When a single H2S molecule on a pristine freestanding hexagonal SiO2 bilayer is calculated with transition-state theory on r2SCAN+rVV10 (remark: not checked against measurements; rough, by a factor of ten or more; no tunnelling), the base-10 logarithm of the membrane-crossing rate per opening in s⁻¹ from the gas phase at 1 bar and 25 °C is -31.9, the log10 of the pre-exponential factor in s⁻¹ for permeation per pore from the gas at 1 bar and 25 °C is 2.6, the base-10 logarithm of the membrane-crossing rate per opening in s⁻¹ from the gas phase at 1 bar and 400 °C is -11.8 and the log10 of the pre-exponential factor in s⁻¹ for permeation per pore from the gas at 1 bar and 400 °C is 3.4. When one F atom replacing one O atom in a-InGaZnO4 cooled at a rate of 270 K ps⁻¹ (on O site, pre-defect bond distances to Ga/In/In = 1.82/2.14/2.32 Å) is calculated with DD-PBE0 (remark: a learned potential made the glass; not checked against measurements; one site in one model), the transition level (+/-) below Ec is -0.34 eV. When an adlayer of atomic Si on Si/Ti-terminated C54-TiSi2(131) (axes a < b < c) (surface cell area 1.11 nm²) is calculated with rev-vdW-DF2 (remark: not checked against measurements; lies above a mixture of thinner and denser layers in rev-vdW-DF2), the mean formation energy per adsorbate at 3.6 per nm², against SiH4(g) and H2(g) is -0.59 eV and the mean formation energy per adsorbate at 5.4 per nm², against SiH4(g) and H2(g) is -0.47 eV. When a substitutional germanium dopant adjacent to a substitutional zinc dopant in Si-I (charge 0, spin 1, about Cs symmetry, nucleus: Zn with 3 Si at 2.33 to 2.44 Å and 1 Ge at 2.50 Å, part of the defect, 2.5 Å from the atom with the most spin) is calculated with DFT-HSE06 (remark: the ground state is unsure; the isotropic part lacks core polarization), the a_iso(⁶⁷Zn) is -17.8 MHz and the ⁶⁷Zn dipolar hyperfine coupling T (A∥ = a_iso + 2T) is -5.06 MHz. When the reaction HiPr-amd* → iPr-amd* + H* on Co(0001) (HiPr-amd: N,N'-diisopropylacetamidine, iPr-amd: N,N'-diisopropylacetamidinate) is calculated with harmonic transition-state theory on RPBE//rev-vdW-DF2 (remark: the reactant is unbound in this method, so this means little), the log10 kf(200 °C) in s⁻¹ is 8.5, the log10 kf(300 °C) in s⁻¹ is 9.4 and the log10 kf(400 °C) in s⁻¹ is 10.1. We ran LAK ΔSCF on r2SCAN geometries on an In atom (with a share of the trapped electrons; neighbours O at 2.12, 2.32, 2.37, 2.42 and 2.51 Å; nearest metal In at 2.93 Å; 1.87 Å from the defect) at an O vacancy holding one H (charge -1; as H on metal; the missing O was bonded to 3 In; nearest metals In at 1.7 Å, In at 1.9 Å, In at 2.4 Å, Ga at 3.4 Å and In at 3.4 Å) in non-crystalline In-Ga oxide of metal composition In:Ga = 1:1 (remark: not checked against measurements; a learned potential made the glass; metals trap two of the electrons, and in HSE06 such forms are almost never as stable as charge +1; without the cell's charged background, about 0.2 eV higher per unit of positive charge) and found that its In 3d chemical shift in binding energy, referenced to the average of all In sites in the defect-free film is -0.18 eV. We ran r2SCAN+rVV10 on the α-PbO2-type polymorph of TiO2 with 2 substitutional Al (Ti site) and 1 O vacancy per 12 TiO2 units (stress-free, lowest-energy arrangement identified) (remark: this method missed its lab check; these methods wrongly put other TiO2 phases below rutile; the α-PbO2-type cell's phonons weren't tested) and found that its relative phase energy E − E(rutile) is 2.6 meV per formula unit. We ran DFT-PBEsol on Ti-doped orthorhombic Pbcn HfO2 with 6.25% of cation sites doped (Hf30Ti2O64 SQS supercell, one configuration, matched to the polar phase's (111) plane at +1% biaxial strain, own lowest-energy orientation) (remark: not checked against measurements) and found that its energy difference from the polar Pca2_1 film, E − E_film(Pca2_1) is 49.6 meV per formula unit. We ran DFT-r2SCAN on lateral Mn diffusion within the coincidence-lattice interface of Cu(111) on Ti-terminated TiN(111) (coincidence-site match of 4:3 surface cells, θ = 30°, TiN strain -2.4%, -2.4%) (remark: this method missed its lab check; an idealized interface) and found that its energy of substitutional Mn above the most favourable Mn configuration there is 0.00 eV and its energy of the Mn–vacancy pair on the Cu lattice sites above the Mn ground-state configuration there is 0.88 eV. When CCHCHC(CH)CHC adsorbed on Rh(111) is calculated with RPBE//rev-vdW-DF2 (remark: the same calculation in rev-vdW-DF2 missed its lab check), the formation energy referenced to gas-phase CH4 and H2 is 9.65 eV. We ran LAK on r2SCAN geometries on an O vacancy (charge +1; the missing O was bonded to 1 In, 1 Ga and 1 Zn; nearest metals Ga at 1.9 Å, Zn at 2.4 Å, In at 2.5 Å, Zn at 2.9 Å and In at 3.5 Å) in amorphous In-Ga-Zn-O (In:Ga:Zn = 4:2:3) (remark: not checked against measurements; a learned potential made the glass; it may ionize in a larger cell; this form is never the stable one in HSE06) and found that its RMS field spread σB of the whole In, Ga and H EPR hyperfine pattern about its center of gravity is 107.7 mT, its rms width of the whole ESR spectrum from In, Ga and H hyperfine coupling with the dominant nucleus omitted is 26.0 mT and its normalized participation ratio of the spin density (~170-atom cell) is 0.033. We ran transition-state theory on rev-vdW-DF2//r2SCAN+rVV10 on the reaction [C2H3O2]* + Ru(tmm)(CO)3 → [C2H3O2]Ru(tmm)(CO)2* + CO (Ru(tmm)(CO)3 = tricarbonyl(trimethylenemethane)ruthenium) at a full inhibitor layer of acetic acid (bound by AcOH + OH* → C2H3O2* + H2O; 3.9 per nm²), less one molecule per cell, on amorphous Ta2O5 with 4.7 OH per 100 Å² of surface (1.27 nm² supercell, gas pressure 10 Pa) (remark: not checked against measurements; from a constrained structure, not a true saddle; one patch of a glass that a learned potential made; the slab has a lower form; with estimated vibrations) and found that its activation energy for reaction out of the adsorbed state from the Arrhenius equation at 250 °C is 1.79 eV, its log10 of the rate constant from the adsorbed state in s⁻¹ at 250 °C is -4.5, its log10(k_rev/s⁻¹) at 250 °C is 9.2 and its log10 of the fraction of impinging molecules that react at 250 °C is -13.5. We ran DFT-r2SCAN on a carbon-for-oxygen substitution adjacent to a carbon-for-oxygen substitution in monoclinic ZrO2 (defect charge 0, O_4c and O_3c sites, C1 point symmetry) and found that its carbon–carbon bond distance in the defect centre is 1.370 angstrom and its total magnetic moment (spin contribution) is 0 Bohr magnetons. We ran optB88-vdW//rev-vdW-DF2 on HCOO(a) → HCO(a) + O(a) on the Ir(111) facet (remark: the same calculation in rev-vdW-DF2 missed its lab check) and found that its Ea from the adsorbed reactant is 1.47 eV. We ran B2GP-PLYP-D3(BJ)//ωB97X-D3(BJ) on In–NH3 bond cleavage in gas-phase In(NH3) (remark: not checked against measurements) and found that its energy required to break the bond at T = 0 K is 0.27 eV. When a strontium-for-indium substitution in c-In2O3 (In(S6) site, q = -1, without phonon-carrier scattering, n_def = 1e20 cm⁻³, T = 300 K, RTA) is calculated with HSE06 (partly with r2SCAN force constants) + T-matrix and Boltzmann transport (remark: the same calculation in r2SCAN missed its lab check on dopants that give free carriers; the defect's scattering is probably a little low), the phonon frequency at 50% cumulative lattice thermal conductivity is 1.5 THz and the phonon mean free path ℓ at which the normalised accumulated κ is 50% is 120 nm. We ran DFT-PBEsol on rutile TiO2 with 1 Mg for Ti and 1 O vacancy in 8 formula units (lowest arrangement found, (110) film clamped to the lattice of IrO2, space group Cm, the ideal rutile cell's axes a ≤ b, single domain at 0 K and fixed strain) (remark: the same calculation in r2SCAN+rVV10 missed its lab check; functionals disagree on whether it's polar; for one orientation of the dopants; the cell is polar, so this may be a frozen ferroelectric's response; its symmetry isn't settled; undoped rutile TiO2 comes out much too soft) and found that its through-thickness large-signal dielectric constant κ for a ±1 MV/cm field swing is 73.8, its induced OOP polarization at 1 MV/cm (dielectrically stiffer sense) is 6.25 μC cm⁻² and its capacitive energy density at 1 MV/cm (E ⊥ film plane, stiffer bias direction) is 3.08 J/cm³. We ran rev-vdW-DF2//r2SCAN+rVV10 on Mo(CO)6 adsorbed on a full inhibitor layer of 2,2,6,6-tetramethyl-3,5-heptanedione (enol) (bound by Hthd → C11H19O2* + ½ H2; 1.3 per nm²) on clean (110) surface of molybdenum (1.54 nm² supercell) (remark: not checked against measurements; it binds more strongly between the inhibitors) and found that its molecular adsorption energy (negative if bound) is -0.34 eV. We ran r2SCAN+rVV10 on HfCl4 adsorbed on a full inhibitor layer of pyrrole (bound by pyrrole → C4H4N* + ½ H2; 4.7 per nm²) on clean (110) surface of tungsten (1.48 nm² supercell) and found that its shortest distance from the molecule's Cl to an inhibitor's H is 2.72 angstrom, its z(Hf, precursor) − z(top heavy atom, undisturbed layer) is 1.2 angstrom and its Bader charge of the adsorbate is -0.02 e. We ran transition-state theory with Eckart tunneling on r2SCAN-D4//ωB97X-D3(BJ) on the gas-phase reaction Ru(chd)(CO)2 + Si(OH)3(Si(OH)3) → Ru(Si(OH)3)2(chd)(CO)2 (second reactant: a molecular model of an oxygen vacancy, which is an Si-Si bond; surface modeled: silica; chd: 1,3-cyclohexadiene) (remark: not checked against measurements; overstated, as the saddle lies below the reactants) and found that its log10 of the high-pressure-limit rate constant (cm³ molecule⁻¹ s⁻¹) at 100 °C is -14.3, its log10 of the high-pressure-limit rate constant (cm³ molecule⁻¹ s⁻¹) at 200 °C is -14.9, its log10 of the high-pressure-limit rate constant (cm³ molecule⁻¹ s⁻¹) at 300 °C is -15.3 and its log10 of the high-pressure-limit rate constant (cm³ molecule⁻¹ s⁻¹) at 400 °C is -15.5. When an intermediate of the gas-phase silylation Pt(acac)2 + SiH4 → Pt(SiH3)(acac) + Hacac (singlet, whose only reacting bonds are the old Pt-O and the new Pt-Si; Hacac: acetylacetone (enol), acac: acetylacetonate) is calculated with ωB97X-D3(BJ), the r_H–O (bond formed during the reaction) is 2.48 angstrom and the H–O Mayer BO (bond made in the reaction) is 0.00. When the initial uptake of RuO4 after the inhibitor 1,3-dimethylimidazol-2-ylidene (100 Pa; a layer with a one-molecule gap in each cell wherever it stays, which leaves SiO2 with none) on bare TiN(100) vs. amorphous SiO2 (4.1 OH nm⁻²) (precursor gas at 10 Pa) is calculated with transition-state theory on optB88-vdW//r2SCAN+rVV10 (no better than guessing on published processes) (remark: r2SCAN+rVV10 missed its lab check on sticking probabilities; first steps on ideal surfaces, not a film's selectivity; one patch of a glass that a learned potential made; the limits are for a further step that takes 1 s or no time; the slab has a lower form; this approach missed its lab check on selectivity; uptake on SiO2 may be too high; uptake on TiN(100) may be too high), the lower limit of log10 of the uptake rate on TiN(100) over that on SiO2 at 150 °C is 10.1, the lower limit of log10 of the uptake rate on TiN(100) over that on SiO2 at 250 °C is 9.0, the lower limit of log10 of the uptake rate on TiN(100) over that on SiO2 at 350 °C is 8.2, the upper limit of the common logarithm of the ratio of the uptake rate on the (100) surface of TiN to that on SiO2 at 150 °C is 22.2, the upper limit of the common logarithm of the ratio of the uptake rate on the (100) surface of TiN to that on SiO2 at 250 °C is 21.1 and the upper limit of the common logarithm of the ratio of the uptake rate on the (100) surface of TiN to that on SiO2 at 350 °C is 20.3. We ran DFT-r2SCAN on an In atom (bonded to 4 O and 1 H; to 5 O without the defect; 1.90 Å from the defect) at an O vacancy holding one H (charge +1; as H on metal; the missing O was bonded to 2 In and 2 Zn; nearest metals Zn at 1.9 Å, In at 2.1 Å, In at 2.5 Å, Zn at 3.0 Å and Ga at 3.4 Å) in amorphous In-Ga-Zn-O (In:Ga:Zn = 1:1:2) (remark: not checked against measurements; a learned potential made the glass; without the cell's charged background, about 0.2 eV higher per unit of positive charge; with the core hole its sign may differ) and found that its initial-state In 1s core-level binding energy shift relative to the In average in the defect-free film is 0.79 eV and its In 1s binding energy shift in the initial-state approximation, relative to the same atom without the defect is 0.46 eV. We ran one-shot HSE06 on r2SCAN+rVV10 orbitals and geometries on a free-standing (001) film of 6 cation layers cut from polar orthorhombic (Pca21) HfO2 (polar axis c, with 1 × (O²⁻ added on the positive face and O²⁻ taken off on the negative face) per 26 Å² cell, faces named by its polarization as cut) (remark: not checked against measurements; the film left that phase as it relaxed, and what it became depends on the search) and found that its surface excess energy per unit area relative to the parent crystal, averaged over both sides is 1.383 J/m² and its ΔE vs. bulk monoclinic (P21/c) is 448.7 meV per cation.